Simulation summary

We ran DFT-r2SCAN on MnPd4Au7 (P-1) and found that its compression modulus is 159 GPa.
We ran DFT-r2SCAN on CuAsF6 (Fm-3m) and found that its compression modulus is 57 GPa.
We ran r²SCAN+rVV10 on Ba2CaLaTe4 (P2/m) and found that its compression modulus is 41 GPa.
We ran DFT-r2SCAN on Mg2Ir5B2As (P4/mbm) and found that its compression modulus is 231 GPa.
We ran DFT-r2SCAN on WPt2Si3 (Pmc21) and found that its compression modulus is 216 GPa.
We ran DFT-r2SCAN on LaNi4B (P6/mmm) and found that its compression modulus is 155 GPa.
When Ba3CaZn2 (P4/mmm) is calculated with DFT-r2SCAN, the compression modulus is 17 GPa.
When C4H3NO3 (P21/c) is calculated with r²SCAN+rVV10, the compression modulus is 20 GPa.
When Tb3Ir2Ge3 (Cmcm) is calculated with DFT-r2SCAN, the compression modulus is 116 GPa.
We ran DFT-r2SCAN on Ca3Zn4Ge2 (C2/m) and found that its compression modulus is 52 GPa.
When hexagonal Y2O2S is calculated with DFT-r2SCAN, the compression modulus is 127 GPa.
We ran r²SCAN+rVV10 on MnC6N2H4Br2 (P21) and found that its compression modulus is 14 GPa.